Computed values

According to r2SCAN+SOC, monoclinic Be₂Sn₂P₃As (C2) has a harmonic average of the effective mass of holes over crystal directions of 0.221 mₑ.

According to mBJ, tetragonal BaAgPSe₄ (I4̄) (remark: doubtful) has a harmonic average of the effective mass of holes over crystal directions of 2.468 mₑ.